When an interstitial Cl atom (Cl_i) in 3C-carborundum (charge +1, no free-carrier scattering) is calculated with r²SCAN + T-matrix and Boltzmann transport (remark: this method missed its lab check on dopants that give free carriers; the defect's scattering is probably a little low; may not be converged in the phonon mesh), the 300 K lattice thermal conductivity at a defect density of 1E17 cm-3 is 503 W m⁻¹ K⁻¹, the phononic thermal conductivity at 300 K with 1 × 10¹⁸ defects per cubic centimeter is 489 W m⁻¹ K⁻¹, the kL (300 K, defect conc. 1e19 cm⁻³) is 407 W m⁻¹ K⁻¹, the κ_latt(300 K) at a defect concentration of 1×10²⁰ cm⁻³ is 241 W m⁻¹ K⁻¹ and the κL at 300 K with 1 × 10²¹ defects/cm³ is 111 W m⁻¹ K⁻¹.